gaseous Ti(NH2)(NMe2), name: amido(dimethylamido)titanium
functional: CCSD(T)//ωB97X-D3(BJ)
remark: not checked against measurements; a structure keeps a stray imaginary mode
vertical ionization potential: 6.10 eV
AIE: 6.04 eV
vertical electron affinity: 0.37 eV

gaseous InMeI2, name: diiodo(methyl)indium
functional: r2SCAN-D4//ωB97X-D3(BJ)
remark: not checked against measurements
vertical ionization potential: 8.85 eV
AIE: 8.67 eV
adiabatic EA: 1.84 eV

gaseous PdH, name: palladium monohydride
functional: ωB97M-V//ωB97X-D3(BJ)
remark: not checked against measurements
vertical ionization potential: 8.58 eV
AIE: 8.54 eV
vertical electron affinity: 1.00 eV
adiabatic EA: 1.01 eV
anion vertical electron detachment energy (VEDE): 1.00 eV

gaseous TiCpBr3, name: tribromo(cyclopentadienyl)titanium
functional: ωB97M-V//ωB97X-D3(BJ)
remark: not checked against measurements
vertical ionization potential: 9.41 eV
AIE: 9.24 eV
vertical electron affinity: 2.14 eV
adiabatic EA: 2.64 eV
anion vertical electron detachment energy (VEDE): 2.89 eV

gaseous ZnFBr, name: bromofluorozinc
functional: CCSD(T)//ωB97X-D3(BJ)
vertical ionization potential: 11.29 eV

gaseous c-C4HF7, name: heptafluorocyclobutane
functional: ωB97M-V//ωB97X-D3(BJ)
remark: probably too low, as the hole spreads too widely
vertical ionization potential: 11.96 eV

gaseous GaCl(OMe), name: chloro(methoxo)gallium
functional: ωB97M-V//ωB97X-D3(BJ)
remark: not checked against measurements
vertical ionization potential: 8.87 eV
AIE: 7.77 eV
vertical electron affinity: 2.03 eV
adiabatic EA: 2.74 eV
anion vertical electron detachment energy (VEDE): 3.34 eV

gaseous Ni(CO)(PMe3), name: carbonyl(trimethylphosphine)nickel
functional: PBE0-D3(BJ)//ωB97X-D3(BJ)
remark: not checked against measurements; the double hybrid and the other functionals disagree
vertical ionization potential: 6.23 eV
AIE: 6.02 eV

gaseous BeBr2, name: beryllium dibromide
functional: B2GP-PLYP-D3(BJ)//ωB97X-D3(BJ)
remark: not checked against measurements
vertical ionization potential: 11.02 eV
AIE: 11.05 eV
adiabatic EA: 0.44 eV
anion vertical electron detachment energy (VEDE): 1.48 eV

gaseous MnBr(CO)3, name: bromotricarbonylmanganese
functional: r2SCAN-D4//ωB97X-D3(BJ)
remark: not checked against measurements; the double hybrid and the other functionals disagree
vertical ionization potential: 9.26 eV

gaseous Pt(OAc), name: (acetato)platinum
functional: PBE0-D3(BJ)//ωB97X-D3(BJ)
remark: not checked against measurements
vertical ionization potential: 8.50 eV
AIE: 8.01 eV
vertical electron affinity: 1.48 eV
adiabatic electron affinity including structural rearrangement of the anion: 2.07 eV
vertical electron detachment energy of the rearranged anion: 2.60 eV

gaseous InCl2(NSi2H6), name: dichloro(disilylamido)indium
functional: ωB97M-V//ωB97X-D3(BJ)
remark: not checked against measurements
vertical ionization potential: 9.87 eV
vertical electron affinity: 0.78 eV
adiabatic EA: 2.28 eV
anion vertical electron detachment energy (VEDE): 3.46 eV

gaseous SiOClBr, name: bromochlorooxosilicon
functional: PBE0-D3(BJ)//ωB97X-D3(BJ)
vertical ionization potential: 10.84 eV
AIE: 10.36 eV

gaseous GaF(OH), name: fluoro(hydroxo)gallium
functional: B2GP-PLYP-D3(BJ)//ωB97X-D3(BJ)
remark: not checked against measurements
vertical ionization potential: 9.54 eV
AIE: 8.45 eV
vertical electron affinity: 1.94 eV
adiabatic EA: 2.44 eV
anion vertical electron detachment energy (VEDE): 2.92 eV

gaseous InH3(PH3), name: trihydrido(phosphine)indium
functional: PBE0-D3(BJ)//ωB97X-D3(BJ)
remark: not checked against measurements
vertical ionization potential: 9.59 eV
adiabatic IE to a weakly bound cationic complex of fragments: 7.30 eV
adiabatic EA (anion relaxes to weakly associated fragments): 0.28 eV
vertical electron detachment energy of the weakly bound anionic fragment complex: 1.33 eV

gaseous GeH2(OH)2, name: dihydroxygermane
functional: B2GP-PLYP-D3(BJ)//ωB97X-D3(BJ)
remark: not checked against measurements
vertical ionization potential: 11.46 eV
AIE: 10.64 eV

gaseous ZrF2Cl2, name: dichlorodifluorozirconium
functional: CCSD(T)//ωB97X-D3(BJ)
vertical ionization potential: 12.30 eV

gaseous Mn(iPr-amd), name: (N,N'-diisopropylacetamidinato)manganese
functional: PBE0-D3(BJ)//ωB97X-D3(BJ)
remark: not checked against measurements
vertical ionization potential: 6.03 eV
AIE: 5.79 eV
vertical electron affinity: 0.12 eV
adiabatic EA: 0.22 eV
anion vertical electron detachment energy (VEDE): 0.30 eV

gaseous SiH3(OSiMe3), name: (trimethylsiloxy)silane
functional: PBE0-D3(BJ)//ωB97X-D3(BJ)
remark: not checked against measurements
vertical ionization potential: 9.86 eV
AIE: 9.18 eV

gaseous BrO2, name: bromine dioxide
functional: B2GP-PLYP-D3(BJ)//ωB97X-D3(BJ)
remark: not checked against measurements
vertical ionization potential: 11.03 eV
AIE: 11.03 eV
vertical electron affinity: 2.05 eV
adiabatic EA: 2.36 eV
anion vertical electron detachment energy (VEDE): 2.44 eV

gaseous ZrF4, name: zirconium tetrafluoride
functional: CCSD(T)//ωB97X-D3(BJ)
vertical ionization potential: 15.37 eV

gaseous SiH2(SMe2), name: (dimethyl sulfide)dihydridosilicon
functional: B2GP-PLYP-D3(BJ)//ωB97X-D3(BJ)
remark: not checked against measurements
vertical ionization potential: 7.50 eV
AIE: 6.84 eV
adiabatic EA (anion relaxes to weakly associated fragments): 0.16 eV
vertical electron detachment energy of the weakly bound anionic fragment complex: 1.31 eV

gaseous AlH2F, name: fluorodihydridoaluminium
functional: B2GP-PLYP-D3(BJ)//ωB97X-D3(BJ)
vertical ionization potential: 11.62 eV
AIE: 10.93 eV

gaseous InBr3, name: indium tribromide
functional: ωB97M-V//ωB97X-D3(BJ)
remark: not checked against measurements
vertical ionization potential: 10.83 eV
AIE: 10.18 eV
vertical electron affinity: 1.21 eV
adiabatic EA: 2.43 eV
anion vertical electron detachment energy (VEDE): 3.38 eV

gaseous Si(OMe)3(OPh), name: trimethoxy(phenoxy)silane
functional: B2GP-PLYP-D3(BJ)//ωB97X-D3(BJ)
remark: not checked against measurements
vertical ionization potential: 8.46 eV
AIE: 7.96 eV

gaseous GaH(NH2), name: amidohydridogallium
functional: PBE0-D3(BJ)//ωB97X-D3(BJ)
remark: not checked against measurements
vertical ionization potential: 8.03 eV
AIE: 6.81 eV
vertical electron affinity: 0.69 eV
adiabatic EA: 1.12 eV
anion vertical electron detachment energy (VEDE): 1.45 eV

gaseous GeCl3(OH), name: trichloro(hydroxy)germane
functional: ωB97M-V//ωB97X-D3(BJ)
remark: not checked against measurements
vertical ionization potential: 11.96 eV
AIE: 11.22 eV
vertical electron affinity: 0.17 eV
adiabatic EA: 1.68 eV
anion vertical electron detachment energy (VEDE): 3.52 eV

gaseous WHF2, name: difluorohydridotungsten
functional: B2GP-PLYP-D3(BJ)//ωB97X-D3(BJ)
remark: not checked against measurements; a ground state's spin is unsure
vertical ionization potential: 8.64 eV
AIE: 8.14 eV
vertical electron affinity: 0.91 eV
adiabatic EA: 1.17 eV
anion vertical electron detachment energy (VEDE): 1.65 eV

gaseous Sn(OtBu), name: (tert-butoxo)tin
functional: CCSD(T)//ωB97X-D3(BJ)
remark: not checked against measurements
vertical ionization potential: 6.46 eV
AIE: 6.22 eV
vertical electron affinity: 0.79 eV
adiabatic EA: 0.95 eV
anion vertical electron detachment energy (VEDE): 1.02 eV

gaseous AlH3(py), name: trihydrido(pyridine)aluminium
functional: ωB97M-V//ωB97X-D3(BJ)
remark: not checked against measurements
vertical ionization potential: 9.47 eV
AIE: 8.33 eV
vertical electron affinity: 0.38 eV
adiabatic EA: 0.82 eV
anion vertical electron detachment energy (VEDE): 1.08 eV

gaseous Cr(OH)2, name: dihydroxochromium
functional: r2SCAN-D4//ωB97X-D3(BJ)
remark: not checked against measurements
vertical ionization potential: 8.31 eV
AIE: 7.82 eV
vertical electron affinity: 0.29 eV
adiabatic EA: 0.84 eV
anion vertical electron detachment energy (VEDE): 1.26 eV

gaseous MgCp, name: (cyclopentadienyl)magnesium
functional: r2SCAN-D4//ωB97X-D3(BJ)
remark: not checked against measurements
vertical ionization potential: 6.80 eV
AIE: 6.62 eV
vertical electron affinity: 0.60 eV
adiabatic EA: 0.74 eV
anion vertical electron detachment energy (VEDE): 1.60 eV